compound, symmetry, system, theory, result
Ti5Nb3, P4/mmm, (103)-oriented surface, DFT-PBEsol, surface energy 2.05 J/m2
CuCd2InS4, I-42m, (101) surface, r²SCAN+rVV10, surface energy 0.66 J/m2
Li2Pd3B, P4332, -, DFT-r2SCAN, net moment 0.00 μB/atom
V2SiO4, Fd-3m, (311) surface, r²SCAN+U, surface energy 1.91 J/m2